compound & space group & case & method & remark & result & experiment \\
\hline
Cd$_{4}$NiLa$_{2}$Ge$_{2}$ & I4/mmm, no. 139 & on the lattice of La2NiAl4Ge2 & r2SCAN meta-GGA & - & density of electronic states g(E) within roughly 0.2 eV on either side of the Fermi level 0.414 states/eV per atom & - \\
PdRuTi$_{4}$ & P4/mmm, no. 123 & - & optPBE-vdW & - & density of electronic states g(E) within roughly 0.2 eV on either side of the Fermi level 0.729 states/eV per atom & - \\
La$_{3}$MgS & Pmmm, no. 47 & - & optB86b-vdW & - & density of electronic states g(E) within roughly 0.2 eV on either side of the Fermi level 0.988 states/eV per atom & - \\
Al$_{6}$ScMg & P4/mmm, no. 123 & +1% biaxial strain in the (001) plane & DFT (PBEsol) & - & density of electronic states g(E) within roughly 0.2 eV on either side of the Fermi level 0.432 states/eV per atom; ⟨σ$_{∥}$⟩ (tension positive) 1.613 GPa & - \\
Ta4Pt3 & P6/mmm & - & WC & - & density of electronic states g(E) within roughly 0.2 eV on either side of the Fermi level 0.597 states/eV per atom & - \\
NiOsZr$_{6}$ & I4/mmm, no. 139 & - & DFT (PBEsol) & - & density of electronic states g(E) within roughly 0.2 eV on either side of the Fermi level 0.947 states/eV per atom & - \\
Hf$_{4}$Se & Pm$\bar{3}$m, no. 221 & - & r2SCAN+rVV10 & - & density of electronic states g(E) within roughly 0.2 eV on either side of the Fermi level 0.588 states/eV per atom & - \\
NiCoFe$_{2}$Mn & Fmm2, no. 42 & +2% uniaxial strain along [010], other dimensions held & vdW-DF2 & - & density of electronic states g(E) within roughly 0.2 eV on either side of the Fermi level 1.270 states/eV per atom; spin polarization near the Fermi level -1.83 %; highest spin moment of any atom 2.138 μB & - \\
η-Sn$_{4}$Au & Ccce, no. 68 & +2.4% uniaxial strain along [100] & revTPSS & - & density of electronic states g(E) within roughly 0.2 eV on either side of the Fermi level 0.470 states/eV per atom & - \\
ReNb$_{8}$ & I4/mmm, no. 139 & - & DFT (PBEsol) & - & density of electronic states g(E) within roughly 0.2 eV on either side of the Fermi level 1.091 states/eV per atom & - \\
Mo$_{2}$Ti$_{2}$CN & Imm2, no. 44 & -1.5% biaxial strain in the (100) plane & DFT (PBEsol) & - & density of electronic states g(E) within roughly 0.2 eV on either side of the Fermi level 0.890 states/eV per atom; energy difference ΔE with respect to the unstrained lattice 6.436 meV atom⁻¹; ⟨σ$_{∥}$⟩ (tension positive) -5.135 GPa & - \\
FeB-type MnB & Pnma & +1.5% uniaxial strain along [010] & PBEsol+SOC & - & density of electronic states g(E) within roughly 0.2 eV on either side of the Fermi level 0.590 states/eV per atom; highest spin moment of any atom 1.819 μB; largest absolute orbital contribution to an atom's magnetic moment 0.014 μB & - \\
Al$_{5}$Cu$_{3}$Ru & I$\bar{4}$m2, no. 119 & +2.4% uniaxial strain along [100], other dimensions held & DFT-LDA & - & density of electronic states g(E) within roughly 0.2 eV on either side of the Fermi level 0.482 states/eV per atom & - \\
PdAuIn & I4mm & - & HSE06 hybrid DFT & - & density of electronic states g(E) within roughly 0.2 eV on either side of the Fermi level 0.270 states/eV per atom; mean carrier speed at the Fermi energy 13.56 10⁵ m/s & - \\
Pt3Al & Pm-3m & +2% biaxial strain in the (111) plane & r2SCAN meta-GGA & - & density of electronic states g(E) within roughly 0.2 eV on either side of the Fermi level 0.661 states/eV per atom; mean carrier speed at the Fermi energy 3.999 10⁵ m/s; ⟨σ$_{∥}$⟩ (tension positive) 7.486 GPa & - \\
NiFe$_{2}$ & Immm, no. 71 & +1% biaxial strain in the (010) plane & DFT (PBEsol) & - & density of electronic states g(E) within roughly 0.2 eV on either side of the Fermi level 0.817 states/eV per atom; mean carrier speed at the Fermi energy 3.126 10⁵ m/s; spin polarization near the Fermi level -55.98 %; highest spin moment of any atom 2.592 μB; energy difference ΔE with respect to the unstrained lattice 0.620 meV atom⁻¹; ⟨σ$_{∥}$⟩ (tension positive) 0.991 GPa & - \\
Tl$_{3}$AgAu$_{2}$Ca$_{3}$ & P$\bar{6}$2m, no. 189 & - & DFT (PBEsol) & doubtful & density of electronic states g(E) within roughly 0.2 eV on either side of the Fermi level 0.546 states/eV per atom & - \\
TaPtSe4 & P2/m & - & DFT-LDA & - & density of electronic states g(E) within roughly 0.2 eV on either side of the Fermi level 0.513 states/eV per atom & - \\
Fe$_{2}$CrCSn & P4/mmm, no. 123 & -2% biaxial strain in the (001) plane & HSE06 hybrid DFT & - & density of electronic states g(E) within roughly 0.2 eV on either side of the Fermi level 0.273 states/eV per atom; spin polarization near the Fermi level 13.43 %; highest spin moment of any atom 2.282 μB & - \\
FeTe & Fm$\bar{3}$m, no. 225 & on the lattice of GaTe & DFT (PBEsol) & - & density of electronic states g(E) within roughly 0.2 eV on either side of the Fermi level 2.761 states/eV per atom; mean carrier speed at the Fermi energy 1.763 10⁵ m/s; spin polarization near the Fermi level -79.88 %; highest spin moment of any atom 3.218 μB & unstrained FeTe (P4/nmm): ordered moment 2.3 μB (for Fe, approximate) \\
Hf3Zr3PdSb2 & P-62m & +1.5% biaxial strain in the (0001) plane & WC & - & density of electronic states g(E) within roughly 0.2 eV on either side of the Fermi level 0.603 states/eV per atom & - \\
NiTa$_{7}$ & I4/mmm, no. 139 & on the lattice of V7Ni & HSE06 hybrid DFT & - & density of electronic states g(E) within roughly 0.2 eV on either side of the Fermi level 0.441 states/eV per atom & - \\
Sn$_{2}$IrMg & Cmcm, no. 63 & - & rMGGAC & - & density of electronic states g(E) within roughly 0.2 eV on either side of the Fermi level 0.261 states/eV per atom & - \\
GaIn$_{2}$Mg$_{3}$Ba$_{3}$ & P$\bar{6}$2m, no. 189 & +2% biaxial strain in the (11-20) plane & HSE03 & - & density of electronic states g(E) within roughly 0.2 eV on either side of the Fermi level 0.831 states/eV per atom; energy difference ΔE with respect to the unstrained lattice 3.264 meV atom⁻¹; ⟨σ$_{∥}$⟩ (tension positive) 0.824 GPa & - \\